Calculated properties

In experiments on InTe (tetragonal, I4/mcm), the density is 6.29 g/cm³.
Task: estimate the DFT (PBEsol) result for InTe in C2/m.
Answer: lattice constant a 12.19 Å, lattice constant b 4.422 Å, lattice constant c 4.758 Å, density 6.671 g/cm³, mean distance to the nearest neighbour 2.852 Å and β of the conventional cell 109.8 °

Q: What does DFT (PBE) give for a sheet of HfSTe (under +2% of biaxial strain in its plane)?
A: The lattice constant a is 3.875 Å and the height between the outermost atoms is 3.127 Å.

Task: estimate the r2SCAN meta-GGA result for La substituting for Th in ThB6 in No. 221 (sublattice concentration 1/4).
Answer: lattice constant a 4.118 Å, mean distance from the doped site to its 24 nearest neighbours 3.029 Å and change in volume per atom 0.712 %

Q: What does DFT (PBEsol) give for Pb3La in No. 123 (+1% biaxial strain in the (001) plane)?
A: The lattice constant a is 4.923 Å and the lattice constant c is 4.829 Å.

Q: What does r2SCAN meta-GGA give for Y substituting for Zr in Hf3ZrO8 in P-42m (1 in 4)?
A: The lattice constant a is 5.096 Å, the lattice constant c is 5.200 Å, the mean distance from the doped site to its 4 nearest neighbours is 2.239 Å and the change in volume per atom is 0.958 %.

Q: What does DFT (PBE) give for K2H4PN in No. 6?
A: The lattice constant a is 5.725 Å, the lattice constant b is 4.336 Å and the lattice constant c is 6.130 Å.

Q: What does DFT (PBE) give for C substituting for N (5-fold site) in Ca3BN3 in P4/mmm (1 in 12)?
A: The lattice constant a is 3.559 Å, the lattice constant c is 8.215 Å, the mean distance from the doped site to its nearest neighbour is 1.429 Å and the change in volume per atom is -0.083 %.

Q: What does DFT (PBE) give for Hf2SiGe in Pmmm?
A: The lattice constant a is 3.928 Å, the lattice constant b is 3.787 Å, the lattice constant c is 4.939 Å, the density is 10.35 g/cm³, the mean distance to the nearest neighbour is 2.728 Å and the mean distance from Hf to its 12 nearest neighbours is 2.998 Å.

Task: estimate the PBE+D3(BJ) result for As substituting for Te (site 1 of 4) in BiSbSeTe2 in No. 8 (sublattice concentration 1/12).
Answer: lattice constant a 7.309 Å, lattice constant b 4.209 Å, lattice constant c 19.73 Å, mean distance from the doped site to its 3 nearest neighbours 2.764 Å and change in volume per atom -1.821 %

Task: estimate the DFT (PBEsol) result for TaTiO4 in No. 65.
Answer: lattice constant a 6.619 Å, lattice constant b 6.748 Å, lattice constant c 2.984 Å, density 7.298 g/cm³, mean distance to the nearest neighbour 1.997 Å and shortest distance between two atoms 1.988 Å

Task: estimate the DFT (PBE) result for GaAlN2 in R-3m.
Answer: lattice constant a 2.951 Å, lattice constant c 14.46 Å, density 5.696 g/cm³, mean distance to the nearest neighbour 2.071 Å and shortest distance between two atoms 2.055 Å

Task: estimate the DFT (PBEsol) result for MgCd3S2Se2 in Cm.
Answer: lattice constant a 13.90 Å, lattice constant b 4.188 Å, lattice constant c 7.230 Å, density 4.678 g/cm³, mean distance to the nearest neighbour 2.529 Å and β of the conventional cell 100.1 °

Q: What does r2SCAN meta-GGA give for Hf2CN in No. 164?
A: The lattice constant a is 3.186 Å and the lattice constant c is 5.502 Å.

Q: What does DFT (PBE) give for Sb substituting for Si in willemite-II Si3N4 (Sb doping level: 16.7%)?
A: The lattice constant a is 6.732 Å, the mean distance from the doped site to its 4 nearest neighbours is 2.056 Å and the change in volume per atom is 11.64 %.

Task: estimate the DFT (PBEsol) result for Nb substituting for Ta (6-fold site) in Al2Ta3Ti3C4 in No. 164 (sublattice concentration 1/12).
Answer: lattice constant a 3.078 Å, lattice constant c 18.62 Å, mean distance from the doped site to its 6 nearest neighbours 2.229 Å and change in volume per atom 0.052 %

Q: What does DFT (PBE) give for Ni substituting for Co in SnCoSc in No. 69 (Ni doping level: 12.5%)?
A: The lattice constant a is 5.465 Å, the lattice constant b is 8.633 Å, the lattice constant c is 9.177 Å, the mean distance from the doped site to its 10 nearest neighbours is 2.725 Å and the change in volume per atom is 0.129 %.

Q: What does DFT (PBE) give for Mn substituting for W in Nb2W in No. 164 (+1% biaxial strain in the (0001) plane (cubic {111}), 1 in 9 substituted)?
A: The lattice constant a is 4.647 Å, the lattice constant c is 2.768 Å, the mean distance from the doped site to its 8 nearest neighbours is 2.781 Å and the change in volume per atom is -0.576 %.

Q: What does DFT (PBE) give for Al substituting for Cd (site 2 of 3) in HgCd3S3Se in No. 156 (sublattice concentration 1/12)?
A: The lattice constant a is 4.247 Å, the lattice constant c is 13.89 Å, the mean distance from the doped site to its 4 nearest neighbours is 2.334 Å and the change in volume per atom is -0.372 %.

Task: estimate the DFT (PBE) result for NaNCO in Cm.
Answer: lattice constant a 6.378 Å, lattice constant b 3.683 Å, lattice constant c 5.492 Å, density 1.815 g/cm³, mean distance to the nearest neighbour 1.522 Å and mean distance from Na to its 6 nearest neighbours 2.503 Å

Task: estimate the PBE+D3(BJ) result for MoTaSe4 in No. 187 (-0.75% biaxial strain in the (0001) plane).
Answer: lattice constant a 3.328 Å and lattice constant c 12.71 Å

Task: estimate the DFT (PBE) result for P substituting for S (site 4 of 5) in Zn3Mg3S5Se in No. 156 (P doping level: 20%).
Answer: lattice constant a 3.938 Å, lattice constant c 19.99 Å, mean distance from the doped site to its 4 nearest neighbours 2.512 Å and change in volume per atom 0.915 %

Q: What does DFT (PBE) give for YLa3 in No. 194?
A: The lattice constant a is 7.513 Å and the lattice constant c is 5.995 Å.

Task: estimate the DFT (PBEsol) result for InZnScO4 in No. 160.
Answer: lattice constant a 3.400 Å and lattice constant c 26.43 Å

Q: What does DFT (PBEsol) give for Bi substituting for Cd (site 2 of 3) in ZnCd5Se6 in No. 146 (sublattice concentration 1/10)?
A: The lattice constant a is 7.409 Å, the mean distance from the doped site to its 4 nearest neighbours is 2.900 Å and the change in volume per atom is 2.247 %.